DFT results

We ran RPBE//rev-vdW-DF2 on the reaction Ti(N(CH3)2)2Cl2* → Ti(N(CH3)2)Cl2* + N(CH3)2* on Al-terminated Al3Ti(110) precovered with 5.0 C2H5 per nm² (surface cell area 1.4 nm²) (remark: the barrier may be too high, as the path starts above the reactants' lowest state; the saddle has no imaginary mode on a rigid slab; the program warned about an electronic state; the layer rearranges into a higher form than its reference, and a lower one may exist) and found that its energy of the transition state relative to the gas-phase reactant is 4.29 eV.
We ran optB88-vdW//rev-vdW-DF2 on the reaction Si3H8* → SiH3SiHSiH3* + H* on Si-terminated C54-TiSi2(111) precovered with 3.9 (Cp) per nm² (surface cell area 1.82 nm²) (remark: the same calculation in rev-vdW-DF2 missed its lab check on clean surfaces' barriers; the layer has a lower arrangement that the search missed; the surface itself rearranges; the layer rearranges into a higher form than its reference, and a lower one may exist; the barrier may be too low, as DFT didn't follow the whole path) and found that its energy of the transition state relative to the gas-phase reactant is 1.48 eV.
We ran optB88-vdW//rev-vdW-DF2 on the elementary step CH3OH* → CH2OH* + H* on CO-covered Ru(10-15) with 8.9 preadsorbed CO per nm² (surface cell area 1.35 nm²) (remark: the same calculation in rev-vdW-DF2 missed its lab check on clean surfaces' barriers; the barrier may be too high, as the path starts above the reactants' lowest state; the layer rearranges into a higher form than its reference, and a lower one may exist; the search may have missed a lower arrangement of the layer; any barrier to entering the layer is left out) and found that its energy of the transition state relative to the gas-phase reactant is -0.03 eV.
We ran r2SCAN+rVV10//rev-vdW-DF2 on the elementary step CH3CH2OH* → CH2CH2OH* + H* on CO-covered Ir(111) with 7.8 preadsorbed CO per nm² (surface cell area 1.03 nm²) (remark: the same calculation in rev-vdW-DF2 missed its lab check on clean surfaces' barriers; the barrier may be too high, as the path starts above the reactants' lowest state; the layer rearranges into a higher form than its reference, and a lower one may exist) and found that its energy of the transition state relative to the gas-phase reactant is 0.30 eV and its energy of the transition state less that on the clean surface, both relative to the gas is 0.75 eV.
When the reaction NiCp(NO)* → Ni(cyclo[CCHCHCHCH])(NO)* + H* on Ni/Si-terminated NiSi(111) precovered with 2.6 N(CH3)2 per nm² (surface cell area 1.16 nm²) is calculated with RPBE//rev-vdW-DF2 (remark: the layer rearranges into a higher form than its reference, and a lower one may exist; a lower path may have been missed), the energy of the transition state relative to the gas-phase reactant is 1.92 eV.
When the reaction Rh(EtCp)(cod)* → Rh(cyclo[C(CHCH3)CHCHCHCH])(cod)* + H* on Rh(111) precovered with 5.7 CO per nm² (1.57 nm² cell, cod: 1,5-cyclooctadiene) is calculated with optB88-vdW//rev-vdW-DF2 (remark: the same calculation in rev-vdW-DF2 missed its lab check on clean surfaces' barriers; any barrier to entering the layer is left out), the energy of the transition state relative to the gas-phase reactant is -2.28 eV.
We ran rev-vdW-DF2 on the reaction Al(CH3)3* → Al(CH3)2* + CH3* on Al-terminated RuAl(100) precovered with 2.5 (EtCp) per nm² (surface cell area 1.61 nm²) (remark: this method missed its lab check on clean surfaces' barriers; the barrier may be far too high, as the path may not begin at the reactant's lowest pose; the saddle has no imaginary mode on a rigid slab; the layer rearranges into a higher form than its reference, and a lower one may exist; the search may have missed a lower arrangement of the layer; any barrier to entering the layer is left out) and found that its energy of the transition state relative to the gas-phase reactant is 0.13 eV.
When the elementary step SiH4* → SiH3* + H* on the Si termination of TaSi2(10-12) at 19.6 nm⁻² F precoverage (surface cell area 1.53 nm²) is calculated with rev-vdW-DF2 (remark: this method missed its lab check on clean surfaces' barriers; the layer has a lower arrangement that the search missed; the surface itself rearranges; may include a further rebuilding of the surface; only an estimate, as no saddle converged; a reactant or product has no intact minimum), the energy of the transition state relative to the gas-phase reactant is 2.22 eV.
We ran rev-vdW-DF2 on the formation of OH* and H* from H2O* on the Mo(321) slab with Cp preadsorbed at a surface density of 2.4 nm⁻² (surface cell area 1.67 nm²) (remark: this method missed its lab check on clean surfaces' barriers; the layer has a lower arrangement that the search missed; any barrier to entering the layer is left out) and found that its energy of the transition state relative to the gas-phase reactant is -0.23 eV.
When the dissociation of adsorbed SiH3CH3 into adsorbed SiH2CH3 and H on O-covered, Si-terminated tetragonal MoSi2(112) (12.1 O nm⁻²) (surface cell area 1.24 nm²) is calculated with rev-vdW-DF2 (remark: this method missed its lab check on clean surfaces' barriers; the layer has a lower arrangement that the search missed; the surface itself rearranges; may include a further rebuilding of the surface), the energy of the transition state relative to the gas-phase reactant is 0.78 eV.
We ran optB88-vdW//rev-vdW-DF2 on the dissociation of adsorbed Si3H8 into adsorbed SiH3SiH2SiH2 and H on F-covered, Si-terminated tetragonal WSi2(112) (14.5 F nm⁻²) (surface cell area 1.24 nm²) (remark: the same calculation in rev-vdW-DF2 missed its lab check on clean surfaces' barriers; the layer has a lower arrangement that the search missed; the surface itself rearranges; counts from the reactant's rearranged layer; the top may be too high, as its layer is in a higher form than the reactant's; may include a further rebuilding of the surface) and found that its energy of the transition state relative to the gas-phase reactant is 1.20 eV.
When loss of cyclopentadienyl from Al(CH3CH(CH2)CH3)2(Cp)* to give Al(CH3CH(CH2)CH3)2* and (Cp)* on the Al termination of NiAl(100) is calculated with RPBE//rev-vdW-DF2 (remark: the barrier may be far too high, as the path may not begin at the reactant's lowest pose; the path may not begin at the reactant's pose), the energy of the transition state relative to the gas-phase reactant is 0.23 eV.
When loss of SiH3 from adsorbed SiH3CH3, giving CH3* and SiH3*, on Si-terminated CoSi2(111) already carrying 6.3 CH2CHCH2 per nm² (surface cell area 1.12 nm²) is calculated with optB88-vdW//rev-vdW-DF2 (remark: the same calculation in rev-vdW-DF2 missed its lab check on clean surfaces' barriers; the barrier may be too high, as the path starts above the reactants' lowest state; a structure isn't fully relaxed; the surface itself rearranges; the layer rearranges into a higher form than its reference, and a lower one may exist; the search may have missed a lower arrangement of the layer; the barrier may be too low, as DFT didn't follow the whole path), the energy of the transition state relative to the gas-phase reactant is 2.85 eV.
When the reaction Rh(CH2CHCH2)(CO)2* → Rh(CO)2* + CH2CHCH2* on Si-terminated MnP-type RhSi(011) (axes b < a < c) precovered with 7.6 I per nm² (surface cell area 1.58 nm²) is calculated with RPBE//rev-vdW-DF2 (remark: the surface itself rearranges; the layer rearranges into a higher form than its reference, and a lower one may exist; only an estimate, as no saddle converged), the energy of the transition state relative to the gas-phase reactant is 4.45 eV.
When the reaction ScCp3* → Sc(cyclo[CCHCHCHCH])Cp2* + H* on Al/Sc-terminated Al3Sc(111) precovered with 2.5 CH3CH(CH2)CH3 per nm² (surface cell area 2.03 nm²) is calculated with rev-vdW-DF2 (remark: this method missed its lab check on clean surfaces' barriers; any barrier to entering the layer is left out), the energy of the transition state relative to the gas-phase reactant is -1.05 eV.
We ran RPBE//rev-vdW-DF2 on the reaction Co(iPr-dad)2* → Co(CH3CH(CH3)NCHCNCH(CH3)CH3)(iPr-dad)* + H* on Co/Si-terminated CoSi(100) precovered with 3.8 I per nm² (1.56 nm² cell, iPr-dad: 1,4-diisopropyl-1,4-diazabutadiene) (remark: the search may have missed a lower arrangement of the layer; any barrier to entering the layer is left out) and found that its energy of the transition state relative to the gas-phase reactant is 1.93 eV.